## Sr4LaAg5 (No. 123)
r2SCAN results
La 5d orbital occupancy per atom: 2.5
barycentre of the filled part of the La 5d band referenced to the Fermi energy: -1.74 eV
La 4f orbital occupancy per atom: 0.1
barycentre of the filled part of the La 4f band referenced to the Fermi energy: -1.75 eV
Ag 4d orbital occupancy per atom: 9.9
barycentre of the filled part of the Ag 4d band referenced to the Fermi energy: -4.97 eV

## ScAlWO6 (No. 163)
r2SCAN results
O 2p orbital occupancy per atom: 5.0
normalized first moment of the occupied O 2p projected density of states about the VBM: -2.36 eV

## MgZr4Rh (No. 123)
r2SCAN results
Zr 4d orbital occupancy per atom: 3.1
barycentre of the filled part of the Zr 4d band referenced to the Fermi energy: -1.68 eV
Rh 4d orbital occupancy per atom: 8.3
barycentre of the filled part of the Rh 4d band referenced to the Fermi energy: -3.06 eV

## ordered Hg0.2Cd0.8Te (No. 160)
r2SCAN+rVV10 results
Hg 5d orbital occupancy per atom: 10
normalized first moment of the occupied Hg 5d projected density of states about the VBM: -6.76 eV
Cd 4d orbital occupancy per atom: 10
normalized first moment of the occupied Cd 4d projected density of states about the VBM: -8.47 eV
Te 5s orbital occupancy per atom: 1.9
normalized first moment of the occupied Te 5s projected density of states about the VBM: -10.98 eV